Computed values

antifluorite distrontium silicide by r²SCAN (remark: without LO-TO splitting) => highest phonon wavenumber at q = 0 (without LO–TO splitting) 186 cm-1
TlSbO3 [P-31c] by G₀W₀@r²SCAN (with r²SCAN's spin-orbit coupling added) => computed spin-orbit-corrected G0W0 minimum direct gap 4.43 eV, computed energy difference between the lowest direct and fundamental quasiparticle gaps (G₀W₀ including spin–orbit coupling) 0.00 eV
LaMg3NiIn [Cmcm] by PBE => density 4.63 g/cm^3, energy relative to competing phases 72 meV/atom, cohesive energy per atom 2.87 eV atom⁻¹, total DOS at the Fermi energy 0.80 per eV per atom
SrGa2SnO6 [C2/m] by HSE06 => volume 13.9 Å^3/atom
CuAu-type MgIn by anisotropic Eliashberg theory in r²SCAN => r2SCAN superconducting critical temperature from the anisotropic Eliashberg equations 0.7 K
PoTe2O6 [P21/c] by G0W0 with spin-orbit coupling => computed band gap 2.62 eV
S-phase MgCuAl2 by r²SCAN => hyperbolic bandwidth 0.00 eV, chroma C* 6, CIELAB L* 84, a* value 2, b* -5, minimum ħω_p over polarizations 5.55 eV
AcC6 [P6/mmm] by PBEsol => average linear CTE at 300 K from full quasi-harmonic PBEsol calculations 3.8 10⁻⁶/K, degree of compensation of positive thermal expansion by NTE modes at T = 300 K, calculated with PBEsol 11 %